Calculated properties

r2SCAN run on amorphous InGaZnO4 cooled from the melt at 3 K/ps, Ga atom (bonded to 5 O at 1.80 to 2.19 Å), defect-free, melt-quenched sample 7 (remark: such values missed their lab check; a learned potential made the glass) finished: NQCC C_Q for Ga-71 = 19.8 MHz, EFG asymmetry parameter η = 0.75